{"compound": "(110) facet of MgF2", "system": "ligand transfer F* + Al(CH3)3 → CH3* + AlF(CH3)2, which hands CH3 to a top Mg atom (originally bonded to 5 F; already with 1 CH3 in place of as many F), 1.58 nm² supercell", "method": "r²SCAN+rVV10", "remark": "this method missed its lab check on barriers; no saddle was found; the barrier may be largely the molecule's release from another site; the product has a lower form", "activation energy from the adsorbed state [eV]": 3.52}
{"compound": "a-Na2Si2O5", "system": "reaction Na-O + H2 → Na-H + H-O of one molecule with one Na-O bond, at the bond with the lowest-energy activated complex found", "method": "rev-vdW-DF2 on r²SCAN+rVV10 geometries", "remark": "barely checked against measurements; a learned potential made the glass; probably about 0.2 eV too low, to judge by coupled cluster on molecules; the search is unsure in glasses with a metal; the attacked bond doesn't fully break", "barrier to reaction from the molecule's energetically most favourable state beside the bond [eV]": 1.13}
{"compound": "α-AlF3(01-12) with one extra AlF3 formula unit", "system": "ligand transfer F* + HI → I* + HF, which hands I to the added Al atom (originally bonded to 5 F), 1.92 nm² supercell", "method": "r²SCAN+rVV10", "remark": "this method missed its lab check on barriers; the barrier may be largely the molecule's release from another site", "activation energy from the adsorbed state [eV]": 1.55, "E_TS − E_separated reactants [eV]": 0.71, "reverse activation energy from the adsorbed products [eV]": 0.76}
{"compound": "β-Si3N4(0001) with 6.0 NH2 and 6.0 NH per nm²", "system": "etch step (*N)2(*NH)SiF + HF(g) → (*N)2SiF2···*NH2 (HF adding across the Si-N back bond (to *NH), with a neighbouring group of the surface as the proton's relay), 1.50 nm² cell", "method": "RPBE//r²SCAN+rVV10", "remark": "r2SCAN+rVV10 missed its lab check on barriers; a higher saddle may lie on the way; other bonds change too", "activation energy from the adsorbed state [eV]": 1.53, "E_TS − E_separated reactants [eV]": 1.13}
{"compound": "otherwise clean GaAs(001) c(4x4)α", "system": "reaction H2(g) + CH3* → H* + CH4(g) (exchange with a surface group; the molecule's H atom bonds to the surface group's C atom, and the rest of the molecule stays on the surface) at a surface Ga atom, H-capped neighbouring As, middle dimer of the block, lateral cell 1.28 nm²", "method": "r²SCAN+rVV10", "remark": "not checked against measurements", "activation energy from the adsorbed state [eV]": 1.66, "E_TS − E(separated reactants) [eV]": 1.60, "reverse activation energy from the adsorbed products [eV]": 1.19, "overall activation energy, largest rise from any state to a later one, with desorption included [eV]": 1.66}
{"compound": "bare In0.5Ga0.5As(110)", "system": "etch step CH3Cl(g) → CH3 (on 1 As) + Cl (on 1 In) (CH3Cl breaking its C-Cl bond), 1.46 nm² cell", "method": "rev-vdW-DF2//r²SCAN+rVV10", "remark": "not checked against measurements; the alloy is an ordered stand-in", "activation energy from the adsorbed state [eV]": 0.59, "energy of the transition state with respect to the infinitely separated reactants [eV]": 0.12, "reverse barrier height [eV]": 1.43, "effective activation energy E_a,eff (greatest rise from any state to any later state) [eV]": 0.59}
{"compound": "bare Ge(100), with buckled dimers (p(2×2))", "system": "reaction SiH3* → SiH2* + H* (further dissociation; following SiH3(NiPr2) → SiH3* + NiPr2*; the grafted Si is bonded to one Ge of the surface), 1.28 nm² cell", "method": "RPBE//r²SCAN+rVV10", "remark": "not checked against measurements; a lower path may exist; a spin crossing wasn't calculated; a structure isn't fully relaxed; its electronic state is in doubt", "E_a [eV]": 1.36}
{"compound": "OH-functionalized amorphous Ta2O5 (4.7 groups/nm²)", "system": "reaction O-TiCl3* + H2O → O-TiCl2(OH)* + HCl (co-reactant's ligand exchange; following O-H* + TiCl4 → O-TiCl3* + HCl; the grafted Ti is bonded to two O and one OH of the surface), cell area 1.27 nm²", "method": "rev-vdW-DF2//r²SCAN+rVV10", "remark": "r2SCAN+rVV10 missed its lab check on barriers; a higher saddle may lie on the way; one patch of a glass that a learned potential made; the barrier may be largely the molecule's release from another site", "activation energy from the adsorbed state [eV]": 0.90, "barrier height measured from the separated reactants [eV]": 0.09, "reverse barrier from an intermediate [eV]": 0.48, "overall activation energy (maximum energy increase from any state to any later state, including desorption) [eV]": 1.03}
{"compound": "α-cristobalite SiO2(101) with 4.9 single silanols per nm²", "system": "reaction O-SiH2(NMe2)* + NH3 → O-SiH2(NH2)* + HNMe2 (co-reactant's ligand exchange; following O-H* + SiH2(NMe2)2 → O-SiH2(NMe2)* + HNMe2; the grafted Si is bonded to one O of the surface), 1.63 nm² cell", "method": "rev-vdW-DF2//r²SCAN+rVV10", "remark": "r2SCAN+rVV10 missed its lab check on barriers; a higher saddle may lie on the way", "activation energy from the adsorbed state [eV]": 0.72, "barrier height measured from the separated reactants [eV]": 0.09, "reverse activation energy relative to the adsorbed products [eV]": 0.39, "overall activation energy (maximum energy increase from any state to any later state, including desorption) [eV]": 0.78}
{"compound": "pristine (010) facet of β-phase Ga2O3", "system": "etch step CH3F(g) → CH3 (on 1 O) + F (on 2 Ga), with the surface's Ga-O parted (CH3F breaking its C-F bond), cell area 1.37 nm²", "method": "RPBE//r²SCAN+rVV10", "remark": "not checked against measurements; the surface is metastable, as it has a lower form", "activation energy from the adsorbed state [eV]": 1.49, "energy of the transition state with respect to the infinitely separated reactants [eV]": 1.28, "reverse barrier height [eV]": 2.73}
{"compound": "hydroxylated m-HfO2(001) slab carrying 7.6 bridging OH groups per square nanometre", "system": "reaction O-H* + O-ZnEt* → (O)2Zn* + C2H6 (later ligand exchange; following O-H* + ZnEt2 → O-ZnEt* + C2H6; the grafted Zn is bonded to two O and one OH of the surface), cell area 1.06 nm²", "method": "RPBE//r²SCAN+rVV10", "remark": "r2SCAN+rVV10 missed its lab check on barriers", "E_a [eV]": 1.76}
{"compound": "hydroxylated cubic bixbyite In2O3(111) with 3.4 bridging OH groups per nm²", "system": "reaction O-H* + SiH3(NiPr2) → O-SiH3* + HNiPr2 (first ligand exchange), 1.78 nm² supercell", "method": "RPBE//r²SCAN+rVV10", "remark": "r2SCAN+rVV10 missed its lab check on barriers; a barrierless path may exist; a lower path may exist; the saddle may be that of another motion", "activation energy from the adsorbed state [eV]": 0.54, "E_TS − E(separated reactants) [eV]": 0.81, "reverse activation energy from the adsorbed products [eV]": 0.59}